Computed values

When the (110) surface of orthorhombic CaRhZn intermetallic (space group Pnma, orthorhombic) (11.1 Å film) is calculated with r²SCAN, the DOS within ~0.2 eV of E$_{F}$ is 0.427 states/eV per atom.

When the (110) surface of monoclinic Pd$_{2}$In intermetallic (space group C2/m, monoclinic) (14.7 Å film) is calculated with BEEF-vdW, the DOS within ~0.2 eV of E$_{F}$ is 0.350 states/eV per atom.